Crystal  System  Method  Remark  Result
amorphous HfO2 with 6.7 OH per nm²  reaction [C8H17S]* + Hf(NMe2)4 → NMe2* + [C8H17S]Hf(NMe2)3 (Hf(NMe2)4 = tetrakis(dimethylamido)hafnium) at a full inhibitor layer of 1-octanethiol (bound by OctSH + OH* → C8H17S* + H2O; 4.2 per nm²), 1.19 nm² cell, gas at 10 Pa  transition-state theory on HSE06-D3(BJ)//r2SCAN+rVV10  not checked against measurements; a higher saddle may lie on the way; from a constrained structure, not a true saddle; one patch of a glass that a learned potential made; with estimated vibrations  Arrhenius activation energy of the reaction from the adsorbed state (250 °C) 2.82 eV; log10 of the rate constant of the reaction from the adsorbed state in s⁻¹ (250 °C) -19.7; log10 of the reaction probability per collision (250 °C) -33.7
model SiOCH: methylated a-SiO₂, 2.8 Si-CH₃ nm⁻², 1.4 OH nm⁻²  reaction C2H3O2* + HCl → AcOH + Cl* at a full inhibitor layer of acetic acid (bound by AcOH + OH* → C2H3O2* + H2O; 0.7 per nm²), 1.45 nm² supercell, gas pressure 10 Pa  transition-state theory on HSE06-D3(BJ)//r2SCAN+rVV10  r2SCAN+rVV10 missed its lab check on layers' densities and losses; a higher saddle may lie on the way; one patch of a glass that a learned potential made; the saddle covers only part of the step; the slab may have a lower form  Arrhenius activation energy of the reaction from the adsorbed state (250 °C) 0.74 eV; log10 of the rate constant of the reaction from the adsorbed state in s⁻¹ (250 °C) 3.4; log10 of the reverse rate constant in s⁻¹ (250 °C) 4.6; log10 of the reaction probability per collision (250 °C) -8.3
clean TiN(100)  reaction [C4H9S]* + Ru(cymene)(chd) → [C4H9S]Ru(cymene)* + chd (Ru(cymene)(chd) = (1,3-cyclohexadiene)(p-cymene)ruthenium) at a full inhibitor layer of butanethiol (bound by BuSH → C4H9S* + ½ H2; 5.6 per nm²), less one molecule per cell,, 1.78 nm² supercell, gas pressure 10 Pa  transition-state theory on rev-vdW-DF2//r2SCAN+rVV10  not checked against measurements; from a constrained structure, not a true saddle; its electronic state is in doubt; the reference layer relaxed to a lower form; with estimated vibrations  Arrhenius activation energy of the reaction from the adsorbed state (250 °C) 4.51 eV; log10 of the rate constant of the reaction from the adsorbed state in s⁻¹ (250 °C) -30.9; log10 of the reaction probability per collision (250 °C) -45.0
Si(100)-(2×1), with one H on each dimer atom, carrying the product of Si-H* + Ru(C6H6)(chd) → Si-Ru(C6H6)(chd·H)*  reaction Ru(C6H6)(chd·H)* + H2 → Ru(chd·H)(H2)* + C6H6 (with the co-reactant's H-H bond parted), 1.18 nm² cell, gas at 10 Pa  transition-state theory on r2SCAN+rVV10  not checked against measurements; a higher saddle may lie on the way; a lower path may exist; with estimated vibrations  Arrhenius activation energy of the reaction from the adsorbed state (250 °C) 0.92 eV; log10 of the prefactor of the reaction from the adsorbed state in s⁻¹ (250 °C) 11.4; log10 of the rate constant of the reaction from the adsorbed state in s⁻¹ (250 °C) 2.6; log10 of the reaction probability per collision (250 °C) -9.9
W(110) (clean surface)  reaction MoO2(acac)2 → C10H13MoO6* + H* (by C-H scission; MoO2(acac)2 = bis(acetylacetonato)dioxomolybdenum) at a full inhibitor layer of butanethiol (bound by BuSH → C4H9S* + ½ H2; 6.1 per nm²), less one molecule per cell,, 1.48 nm² supercell, gas pressure 10 Pa  transition-state theory on optB88-vdW//r2SCAN+rVV10  not checked against measurements; an unconfirmed saddle; the reference layer relaxed to a lower form; with estimated vibrations  Arrhenius activation energy of the reaction from the adsorbed state (250 °C) 1.30 eV; log10 of the rate constant of the reaction from the adsorbed state in s⁻¹ (250 °C) -3.8; log10 of the reverse rate constant in s⁻¹ (250 °C) 8.7; log10 of the reaction probability per collision (250 °C) -12.4
bare Cu(111)  reaction Ru(EtCp)2 → C14H17Ru* + H* (by C-H scission; Ru(EtCp)2 = bis(ethylcyclopentadienyl)ruthenium) at a full inhibitor layer of butanoic acid (bound by nPrCOOH → C4H7O2* + ½ H2; 6.1 per nm²), 1.48 nm² cell, gas at 10 Pa  transition-state theory on rev-vdW-DF2//r2SCAN+rVV10  not checked against measurements; a surface atom is drawn up, over an unknown barrier; from a constrained structure, not a true saddle; with estimated vibrations  Arrhenius activation energy of the reaction from the adsorbed state (250 °C) 3.91 eV; log10 of the rate constant of the reaction from the adsorbed state in s⁻¹ (250 °C) -23.8; log10 of the reaction probability per collision (250 °C) -38.8
model native oxide of Mo: a-MoO₃, 4.1 OH nm⁻²  reaction C4H12NSi* + H2O → C4H13NOSi + H* at a full inhibitor layer of bis(dimethylamino)dimethylsilane (bound by SiMe2(NMe2)2 + H* → SiC4H12N* + C2H7N; 2.0 per nm²), 1.46 nm² supercell, gas pressure 10 Pa  transition-state theory on HSE06-D3(BJ)//r2SCAN+rVV10  r2SCAN+rVV10 missed its lab check on layers' densities and losses; from a constrained structure, not a true saddle; one patch of a glass that a learned potential made; with estimated vibrations  Arrhenius activation energy of the reaction from the adsorbed state (250 °C) 0.80 eV; log10 of the rate constant of the reaction from the adsorbed state in s⁻¹ (250 °C) 7.6; log10 of the reaction probability per collision (250 °C) -7.4
4H-SiC(0001) slab with every top-layer silicon atom terminated by one OH group  reaction Ru(dmbd)(CO)3 → Ru(dmbd)(CO)2* + CO (Ru(dmbd)(CO)3 = tricarbonyl(2,3-dimethylbutadiene)ruthenium), 0.98 nm² supercell, gas pressure 10 Pa  transition-state theory on HSE06-D3(BJ)//r2SCAN+rVV10  r2SCAN+rVV10 missed its lab check on sticking probabilities; from a constrained structure, not a true saddle; on the hexagonally stacked one of this polytype's two terraces; with estimated vibrations  Arrhenius activation energy of the reaction from the adsorbed state (250 °C) 2.11 eV; log10 of the rate constant of the reaction from the adsorbed state in s⁻¹ (250 °C) -9.3; log10 of the reaction probability per collision (250 °C) -22.4
OH-terminated amorphous Al₂O₃ (7.2 OH nm⁻²)  reaction O-[C3H9Si]* + WF6 → O-WF5* + [C3H9Si]F at a full inhibitor layer of (dimethylamino)trimethylsilane (bound by SiMe3(NMe2) + H* → SiC3H9* + C2H7N; 2.7 per nm²), 1.11 nm² supercell, gas pressure 10 Pa  transition-state theory on optB88-vdW//r2SCAN+rVV10  not checked against measurements; one patch of a glass that a learned potential made; the slab has a lower form; with estimated vibrations  Arrhenius activation energy of the reaction from the adsorbed state (400 °C) 1.10 eV; log10 of the rate constant of the reaction from the adsorbed state in s⁻¹ (400 °C) 2.2; log10 of the reverse rate constant in s⁻¹ (400 °C) -5.4; log10 of the reaction probability per collision (400 °C) -10.5
amorphous Si3N4 with 4.3 NH2 and 4.3 NH per nm², carrying the product of N-H* + CoCp2 → N-Co(C5H5)* + CpH  reaction Co(C5H5)* + H2 → CoH(C5H5)* + H* (with that H on an atom that held the fragment), 1.16 nm² supercell, gas pressure 10 Pa  transition-state theory on rev-vdW-DF2//r2SCAN+rVV10  not checked against measurements; a bond of the adsorbed molecule is much longer than in the gas; includes a rearrangement of the surface; its edge-sharing tetrahedra may be unusually reactive; one patch of a glass that a learned potential made; the precursor's own reaction is doubtful; the reference surface relaxed to a lower form; the slab has a lower form  Arrhenius activation energy of the reaction from the adsorbed state (250 °C) 0.72 eV; log10 of the rate constant of the reaction from the adsorbed state in s⁻¹ (250 °C) 6.4; log10 of the forward rate per site in s⁻¹, ignoring the reverse reaction (250 °C) -2.5
Si₀.₅Ge₀.₅(100) with Si-OH and Ge-H on every dimer, zigzagging between the two sides of the row  reaction O-H* + HfCl4 → O-HfCl3* + HCl, 1.22 nm² supercell, gas pressure 10 Pa  transition-state theory on r2SCAN+rVV10  this method missed its lab check on sticking probabilities; one random arrangement of the alloy  Arrhenius activation energy of the reaction from the adsorbed state (250 °C) 0.61 eV; log10 of the prefactor of the reaction from the adsorbed state in s⁻¹ (250 °C) 12.8; log10 of the rate constant of the reaction from the adsorbed state in s⁻¹ (250 °C) 7.0; log10 of the reverse rate constant in s⁻¹ (250 °C) 9.5; log10 of the reaction probability per collision (250 °C) -0.1
Ru(0001) (clean surface)  reaction Ru(tmm)(CO)3 → Ru(tmm)(CO)2* + CO* (Ru(tmm)(CO)3 = tricarbonyl(trimethylenemethane)ruthenium) at a full inhibitor layer of 1,2-ethanedithiol (bound by ethanedithiol → C2H5S2* + ½ H2; 3.2 per nm²), less one molecule per cell,, 1.57 nm² supercell, gas pressure 10 Pa  transition-state theory on r2SCAN+rVV10  not checked against measurements; an unconfirmed saddle; other bonds change too; with estimated vibrations  Arrhenius activation energy of the reaction from the adsorbed state (250 °C) 1.38 eV; log10 of the prefactor of the reaction from the adsorbed state in s⁻¹ (250 °C) 13.1; log10 of the rate constant of the reaction from the adsorbed state in s⁻¹ (250 °C) -0.2; log10 of the reverse rate constant in s⁻¹ (250 °C) 4.4; log10 of the forward rate per site in s⁻¹, ignoring the reverse reaction (250 °C) -0.2
OH-terminated amorphous Ta₂O₅ (4.7 OH nm⁻²)  reaction O-H* + MoCp2H2 → O-MoH(C5H5)2* + H2 (MoCp2H2 = bis(cyclopentadienyl)dihydridomolybdenum), 1.27 nm² supercell, gas pressure 10 Pa  transition-state theory on r2SCAN+rVV10  this method missed its lab check on sticking probabilities; a lower path may exist; a structure isn't fully relaxed; one patch of a glass that a learned potential made; the slab has a lower form  Arrhenius activation energy of the reaction from the adsorbed state (250 °C) 1.35 eV; log10 of the prefactor of the reaction from the adsorbed state in s⁻¹ (250 °C) 12.9; log10 of the rate constant of the reaction from the adsorbed state in s⁻¹ (250 °C) -0.2; log10 of the reverse rate constant in s⁻¹ (250 °C) -0.9; log10 of the reaction probability per collision (250 °C) -6.2
amorphous WO3 with 4.1 OH per nm² (a model of tungsten's native oxide), carrying the product of O-H* + Ru(EtCp)(NC4H4) → O-Ru(EtCp)* + pyrrole  reaction Ru(EtCp)* + H2 → RuH* + EtCpH, 1.46 nm² cell, gas at 10 Pa  transition-state theory on r2SCAN+rVV10  not checked against measurements; a lower path may exist; includes a rearrangement of the surface; one patch of a glass that a learned potential made; the reference surface relaxed to a lower form; with estimated vibrations  Arrhenius activation energy of the reaction from the adsorbed state (250 °C) 1.43 eV; log10 of the prefactor of the reaction from the adsorbed state in s⁻¹ (250 °C) 13.0; log10 of the rate constant of the reaction from the adsorbed state in s⁻¹ (250 °C) -0.7; log10 of the forward rate per site in s⁻¹, ignoring the reverse reaction (250 °C) -7.2
clean C54-TiSi₂(001) surface  reaction Ru(PhEt)(Et-chd) → C16H21Ru* + H* (by C-H scission, with further changes of bonds; Ru(PhEt)(Et-chd) = (1-ethyl-1,4-cyclohexadiene)(ethylbenzene)ruthenium), 1.57 nm² supercell, gas pressure 10 Pa  transition-state theory on optB88-vdW//r2SCAN+rVV10  r2SCAN+rVV10 missed its lab check on sticking probabilities; a lower path may exist; crowded by its periodic images; other bonds change too; the adsorbed molecule has a nearly broken bond; the slab has a lower form  Arrhenius activation energy of the reaction from the adsorbed state (250 °C) 0.64 eV; log10 of the rate constant of the reaction from the adsorbed state in s⁻¹ (250 °C) 5.8
wurtzite ZnO(0001) surface hydroxylated with 5.6 OH/nm² at bridging sites  reaction O-H* + Ru(EtCp)2 → O-Ru(EtCp)* + EtCpH (Ru(EtCp)2 = bis(ethylcyclopentadienyl)ruthenium), 1.08 nm² supercell, gas pressure 10 Pa  transition-state theory on rev-vdW-DF2//r2SCAN+rVV10  this method missed its lab check on sticking probabilities; a higher saddle may lie on the way; the polar slab has an unscreened field  Arrhenius activation energy of the reaction from the adsorbed state (250 °C) 1.72 eV; log10 of the rate constant of the reaction from the adsorbed state in s⁻¹ (250 °C) -4.1; log10 of the reverse rate constant in s⁻¹ (250 °C) 9.4; log10 of the reaction probability per collision (250 °C) -14.6
hydroxylated monoclinic ZrO₂(1̄11) facet bearing 4.5 bridging OH groups per square nanometer  reaction Mo(cht)(CO)3 → Mo(cht)(CO)2* + CO (Mo(cht)(CO)3 = tricarbonyl(cycloheptatriene)molybdenum), 1.33 nm² supercell, gas pressure 10 Pa  transition-state theory on HSE06-D3(BJ)//r2SCAN+rVV10  r2SCAN+rVV10 missed its lab check on sticking probabilities; a lower, reacted state exists; includes a rearrangement of the surface; the saddle may be that of another motion; with estimated vibrations  Arrhenius activation energy of the reaction from the adsorbed state (250 °C) 1.88 eV; log10 of the rate constant of the reaction from the adsorbed state in s⁻¹ (250 °C) -5.5
Mo(110), with half a layer of O in threefold hollows (2×1)  reaction Hf(NEtMe)4 → C12H31HfN4* + H* (by C-H scission, on the surface's metal atoms; Hf(NEtMe)4 = tetrakis(ethylmethylamido)hafnium), 1.12 nm² cell, gas at 10 Pa  transition-state theory on optB88-vdW//r2SCAN+rVV10  r2SCAN+rVV10 missed its lab check on sticking probabilities; crowded by its periodic images; other bonds change too; with estimated vibrations  Arrhenius activation energy of the reaction from the adsorbed state (250 °C) 0.23 eV; log10 of the rate constant of the reaction from the adsorbed state in s⁻¹ (250 °C) 11.5; log10 of the reverse rate constant in s⁻¹ (250 °C) 11.2; log10 of the reaction probability per collision (250 °C) 0.0
bare NiAl(110)  reaction [C4H9S]* + Hf(NMe2)4 → NMe2* + [C4H9S]Hf(NMe2)3 (Hf(NMe2)4 = tetrakis(dimethylamido)hafnium) at a full inhibitor layer of butanethiol (bound by BuSH → C4H9S* + ½ H2; 6.5 per nm²), 0.92 nm² cell, gas at 10 Pa  transition-state theory on rev-vdW-DF2//r2SCAN+rVV10  not checked against measurements; a higher saddle may lie on the way; a surface atom is drawn up, over an unknown barrier; an inhibitor lifts off the surface, over an unknown barrier; crowded by its periodic images; from a constrained structure, not a true saddle; includes a rearrangement of the surface; the products lie above the transition state; the top may be a constrained point on the way into the layer; with estimated vibrations  Arrhenius activation energy of the reaction from the adsorbed state (250 °C) 2.04 eV; log10 of the rate constant of the reaction from the adsorbed state in s⁻¹ (250 °C) -11.1
AlN(0001), with NH2 on three in four of the top Al atoms and NH3 on the rest, carrying the product of Mo(MeCp)(CO)2(NO) → Mo(MeCp)(CO)(NO)* + CO  reaction Mo(MeCp)(CO)(NO)* + H2 → Mo(MeCp)(CO)(NO)(H2) (which leaves the surface), 1.00 nm² supercell, gas pressure 10 Pa  transition-state theory on rev-vdW-DF2//r2SCAN+rVV10  not checked against measurements; the polar slab has an unscreened field  Arrhenius activation energy of the reaction from the adsorbed state (250 °C) 0.85 eV; log10 of the rate constant of the reaction from the adsorbed state in s⁻¹ (250 °C) 3.0; log10 of the reverse rate constant in s⁻¹ (250 °C) 5.3; log10 of the reaction probability per collision (250 °C) -9.4
Co(0001) (clean surface)  reaction CoCp(CO)2 → Co(C5H5)(CO)* + CO* (CoCp(CO)2 = dicarbonyl(cyclopentadienyl)cobalt) at a full inhibitor layer of acetylacetone (enol) (bound by Hacac → C5H7O2* + ½ H2; 2.7 per nm²), 1.47 nm² supercell, gas pressure 10 Pa  transition-state theory on optB88-vdW//r2SCAN+rVV10  not checked against measurements; from a constrained structure, not a true saddle; the inhibitors move aside, over an unknown barrier; the top may be a constrained point on the way into the layer; with estimated vibrations  Arrhenius activation energy of the reaction from the adsorbed state (250 °C) 1.37 eV; log10 of the rate constant of the reaction from the adsorbed state in s⁻¹ (250 °C) -1.6; log10 of the reverse rate constant in s⁻¹ (250 °C) -10.2; log10 of the reaction probability per collision (250 °C) -13.6
Co native oxide surface model: wurtzite CoO(0001), 5.7 OH/nm², all bridging  reaction MoCl5 → MoCl4* + Cl* at a full inhibitor layer of 3-hexyne (bound by hexyne + H* → C6H11*; 2.8 per nm²), less one molecule per cell,, 1.40 nm² supercell, gas pressure 10 Pa  transition-state theory on optB88-vdW//r2SCAN+rVV10  not checked against measurements; this method nearly closes the oxide's gap; with estimated vibrations  Arrhenius activation energy of the reaction from the adsorbed state (400 °C) 0.09 eV; log10 of the rate constant of the reaction from the adsorbed state in s⁻¹ (400 °C) 12.5; log10 of the forward rate per site in s⁻¹, ignoring the reverse reaction (400 °C) 4.1
rutile SnO₂(110) bearing 4.7 on-top (terminal) OH and 4.7 bridging OH per square nanometre  reaction O-H* + RuO4 → O-RuO3(OH)*, 1.29 nm² supercell, gas pressure 10 Pa  transition-state theory on optB88-vdW//r2SCAN+rVV10  r2SCAN+rVV10 missed its lab check on sticking probabilities; sensitive to the slab's thickness  Arrhenius activation energy of the reaction from the adsorbed state (250 °C) 1.04 eV; log10 of the rate constant of the reaction from the adsorbed state in s⁻¹ (250 °C) 0.9; log10 of the forward rate per site in s⁻¹, ignoring the reverse reaction (250 °C) -6.5